First-principles data

DFT-HSE06 predicts that an In-for-Zr substitution in monoclinic zirconia (charge 0, spin 1/2, about C1 symmetry, nucleus: Zr with 7 O at 2.06 to 2.28 Å, 2.13 Å from the atom with the most spin) (remark: a lower, rearranged state exists; the isotropic part is numerically unsure by about 3 MHz; the isotropic part lacks core polarization) has a principal ⁹¹Zr hyperfine value (smallest in size) of 9.24 MHz, a principal ⁹¹Zr hyperfine value (middle in size) of 9.80 MHz and a principal ⁹¹Zr hyperfine value (largest in size) of 11.0 MHz.